First-principles data

| compound | space group | theory | density ρ [g cm⁻³] | signed distance to the hull of all other phases (positive above) [meV atom⁻¹] |
|---|---|---|---|---|
| orthorhombic LaNb2O6 | Pmma | r2SCANh | 5.65 | 43 |
| rhombohedral BiMg2ScO6 | R3 | PBEsol | 5.69 | 27 |